- GaN (P63mc) with Te on 2.08% of the N sites (9.2×10²⁰ cm⁻³), periodic array of neutral dopants, at the undoped r2SCAN lattice, no spin-orbit coupling: TASK on r²SCAN geometries (remark: not checked against measurements) dopant scattering potential for electrons (rms matrix element times cell volume, between states 0.61 Å⁻¹ apart and 1.21 eV from the band edge) 120 eV Å³
- Ta-substituted InGaZnO<sub>4</sub> (R3m, 11.1% of the In sublattice, 1.4×10²¹ cm⁻³), periodically doped crystal, Ga and Zn segregated by layer, neutral dopants, cell held at the pristine r2SCAN size and shape, no spin-orbit interaction: HSE06 on r²SCAN geometries (remark: not checked against measurements) dopant scattering potential for electrons (rms matrix element times cell volume, between states 0.73 Å⁻¹ apart and 1.51 eV from the band edge) 37 eV Å³
- InGaZnO4 (R3m) with Se on 6.25% of the O sites (3.1×10²¹ cm⁻³), crystal with Ga and Zn in separate layers, periodic array of neutral dopants, site beside 1 Ga and 3 Zn, at the undoped r2SCAN lattice, site symmetry 3m, no spin-orbit coupling: LAK on r²SCAN geometries (remark: not checked against measurements; another form is close in energy, and other methods may prefer it) dopant scattering potential for electrons (rms matrix element times cell volume, between states 1.12 Å⁻¹ apart and 2.69 eV from the band edge) 55 eV Å³
- Sb-doped 4H-SiC (P6₃mc, 1.0×10²¹ cm⁻³, 2.08% of C sites substituted), ordered array of neutral impurities on hexagonal (h) sites, 4 nearest-neighbor Si, pure host's r2SCAN lattice, local symmetry 3m, spin-orbit coupling neglected: r2SCAN (remark: not checked against measurements; another form is close in energy, and other methods may prefer it) dopant scattering potential for electrons (rms matrix element times cell volume, between states 1.18 Å⁻¹ apart and 0.00 eV from the band edge) 90 eV Å³
- Sb-substituted SiGe (F-43m, 1.56% Sb occupancy on the Si site, 3.7×10²⁰ cm⁻³), ordered alloy, neutral dopants in a periodic supercell, undoped r2SCAN lattice parameters, without SOC: LAK on r²SCAN geometries (remark: not checked against measurements) dopant scattering potential for electrons (rms matrix element times cell volume, between states 0.57 Å⁻¹ apart and 0.04 eV from the band edge) 3 eV Å³
- Tl-substituted In<sub>2</sub>O<sub>3</sub> (Ia-3, 3.12% of In atoms replaced, dopant density 9.5×10²⁰ cm⁻³), neutral impurity under periodic boundary conditions, site surrounded by 6 O, site-symmetry group 2, cell held at the undoped r2SCAN lattice, without spin-orbit coupling: TASK on r²SCAN geometries (remark: not checked against measurements; another form is close in energy, and other methods may prefer it) dopant scattering potential for electrons (rms matrix element times cell volume, between states 0.62 Å⁻¹ apart and 1.21 eV from the band edge) 160 eV Å³
- Sb-substituted R3m InGaZnO<sub>4</sub> (Zn-site fraction 6.25%, dopant density 7.7×10²⁰ cm⁻³), gallium and zinc occupying different crystal layers, neutral dopant superlattice, r2SCAN cell parameters of the undoped host, site symmetry m (C<sub>s</sub>), SOC excluded: r2SCAN (remark: not checked against measurements) dopant scattering potential for electrons (rms matrix element times cell volume, between states 0.60 Å⁻¹ apart and 1.09 eV from the band edge) 160 eV Å³
- Sb-doped 4H-SiC (P6₃mc, 1.3×10²¹ cm⁻³, 2.78% of Si sites substituted), ordered array of neutral impurities on quasi-cubic (k) sites, 4 nearest-neighbor C, pure host's r2SCAN lattice, local symmetry 3m, spin-orbit coupling neglected: HSE06 on r²SCAN geometries (remark: not checked against measurements; another form is close in energy, and other methods may prefer it) dopant scattering potential for electrons (rms matrix element times cell volume, between states 0.79 Å⁻¹ apart and 0.40 eV from the band edge) 9 eV Å³
- O-site-doped ZnO (P63mc, [I]/([I]+[O]) = 6.25%, N_I = 2.6×10²¹ cm⁻³), periodic charge-neutral doping, pristine r2SCAN lattice constants, SOC not included: HSE06 on r²SCAN geometries (remark: not checked against measurements) dopant scattering potential for electrons (rms matrix element times cell volume, between states 0.60 Å⁻¹ apart and 1.05 eV from the band edge) 140 eV Å³
- Te-substituted InP (F-43m, 1.56% Te occupancy on the P site, 3.1×10²⁰ cm⁻³), neutral dopants in a periodic supercell, lattice constants fixed at the undoped r2SCAN+rVV10 values, without SOC: r2SCAN (remark: not checked against measurements) dopant scattering potential for electrons (rms matrix element times cell volume, between states 0.93 Å⁻¹ apart and 0.88 eV from the band edge) 39 eV Å³
- Zn-site-doped ZnO (P63mc, [Zr]/([Zr]+[Zn]) = 6.25%, N_Zr = 2.6×10²¹ cm⁻³), periodic charge-neutral doping, pristine r2SCAN lattice constants, SOC not included: HSE06 on r²SCAN geometries (remark: not checked against measurements) dopant scattering potential for electrons (rms matrix element times cell volume, between states 0.60 Å⁻¹ apart and 1.05 eV from the band edge) 35 eV Å³
- SnO<sub>2</sub> (space group P42/mnm) with 2.08% of the Sn atoms replaced by Si (5.7×10²⁰ cm⁻³), periodic charge-neutral doping, pristine r2SCAN lattice constants, SOC not included: LAK on r²SCAN geometries (remark: not checked against measurements) dopant scattering potential for electrons (rms matrix element times cell volume, between states 0.57 Å⁻¹ apart and 1.07 eV from the band edge) 41 eV Å³
- P6_3mc GaN with a substitutional Sn_Ga concentration of 9.2×10²⁰ cm⁻³ (2.08% of Ga sites), periodic charge-neutral doping, pristine r2SCAN lattice constants, SOC not included: r2SCAN (remark: not checked against measurements) dopant scattering potential for electrons (rms matrix element times cell volume, between states 0.61 Å⁻¹ apart and 1.21 eV from the band edge) 150 eV Å³
- Lu-substituted R3m InGaZnO<sub>4</sub> (Zn-site fraction 6.25%, dopant density 7.7×10²⁰ cm⁻³), periodically doped crystal, Ga and Zn segregated by layer, neutral dopants, cell held at the pristine r2SCAN size and shape, no spin-orbit interaction: LAK on r²SCAN geometries (remark: not checked against measurements) dopant scattering potential for electrons (rms matrix element times cell volume, between states 0.60 Å⁻¹ apart and 1.09 eV from the band edge) 8 eV Å³
- Ge-doped 4H-SiC (P6₃mc, 1.0×10²¹ cm⁻³, 2.08% of C sites substituted), ordered array of neutral impurities on quasi-cubic (k) sites, 4 nearest-neighbor Si, pure host's r2SCAN lattice, local symmetry 3m, spin-orbit coupling neglected: r2SCAN (remark: not checked against measurements; another form is close in energy, and other methods may prefer it) dopant scattering potential for electrons (rms matrix element times cell volume, between states 1.18 Å⁻¹ apart and 0.00 eV from the band edge) 40 eV Å³
- Mg-substituted R3m InGaZnO<sub>4</sub> (Zn-site fraction 6.25%, dopant density 7.7×10²⁰ cm⁻³), periodically doped crystal, Ga and Zn segregated by layer, neutral dopants, cell held at the pristine r2SCAN size and shape, no spin-orbit interaction: LAK on r²SCAN geometries (remark: not checked against measurements) dopant scattering potential for electrons (rms matrix element times cell volume, between states 0.60 Å⁻¹ apart and 1.09 eV from the band edge) 17 eV Å³
- InP (F-43m) with Se on 3.7% of the P sites (7.3×10²⁰ cm⁻³), periodic array of neutral dopants, at the undoped r2SCAN+rVV10 lattice, no spin-orbit coupling: LAK on r²SCAN geometries (remark: not checked against measurements) dopant scattering potential for electrons (rms matrix element times cell volume, between states 0.62 Å⁻¹ apart and 0.83 eV from the band edge) 81 eV Å³
- N-site-doped GaN (P63mc, [O]/([O]+[N]) = 2.78%, N_O = 1.2×10²¹ cm⁻³), periodic charge-neutral doping, pristine r2SCAN lattice constants, SOC not included: HSE06 on r²SCAN geometries (remark: not checked against measurements) dopant scattering potential for electrons (rms matrix element times cell volume, between states 0.61 Å⁻¹ apart and 1.21 eV from the band edge) 150 eV Å³
- Bi-substituted SiGe (F-43m, 3.7% Bi occupancy on the Ge site, 8.7×10²⁰ cm⁻³), ordered alloy, neutral dopants in a periodic supercell, undoped r2SCAN lattice parameters, without SOC: r2SCAN (remark: not checked against measurements) dopant scattering potential for electrons (rms matrix element times cell volume, between states 1.07 Å⁻¹ apart and 0.12 eV from the band edge) 46 eV Å³
- Zn-site-doped ZnO (P63mc, [Sb]/([Sb]+[Zn]) = 2.78%, N_Sb = 1.2×10²¹ cm⁻³), neutral dopant in a 3m configuration, repeated periodically, cell clamped at the dopant-free r2SCAN lattice, SO coupling ignored: TASK on r²SCAN geometries (remark: not checked against measurements; another form is close in energy, and other methods may prefer it) dopant scattering potential for electrons (rms matrix element times cell volume, between states 0.60 Å⁻¹ apart and 1.05 eV from the band edge) 100 eV Å³
- 4H-SiC (P63mc) with As on 2.78% of the C sites (1.3×10²¹ cm⁻³), periodic array of neutral dopants, site beside 4 Si (hexagonal), at the undoped r2SCAN lattice, site symmetry 3m, no spin-orbit coupling: r2SCAN (remark: not checked against measurements; another form is close in energy, and other methods may prefer it) dopant scattering potential for electrons (rms matrix element times cell volume, between states 0.79 Å⁻¹ apart and 0.40 eV from the band edge) 70 eV Å³
- Al-substituted InGaZnO<sub>4</sub> (R3m, 25% of the In sublattice, 3.1×10²¹ cm⁻³), periodically doped crystal, Ga and Zn segregated by layer, neutral dopants, cell held at the pristine r2SCAN size and shape, no spin-orbit interaction: LAK on r²SCAN geometries (remark: not checked against measurements) dopant scattering potential for electrons (rms matrix element times cell volume, between states 1.12 Å⁻¹ apart and 2.69 eV from the band edge) 21 eV Å³
- S-substituted GaAs (F-43m, 3.12% S occupancy on the As site, 6.9×10²⁰ cm⁻³), periodic charge-neutral doping, pristine r2SCAN lattice constants, SOC not included: HSE06 on r²SCAN geometries (remark: not checked against measurements) dopant scattering potential for electrons (rms matrix element times cell volume, between states 0.96 Å⁻¹ apart and 0.42 eV from the band edge) 110 eV Å³
- P6_3mc GaN with a substitutional O_N concentration of 6.1×10²⁰ cm⁻³ (1.39% of N sites), periodic charge-neutral doping, pristine r2SCAN lattice constants, SOC not included: TASK on r²SCAN geometries (remark: not checked against measurements) dopant scattering potential for electrons (rms matrix element times cell volume, between states 0.40 Å⁻¹ apart and 0.65 eV from the band edge) 160 eV Å³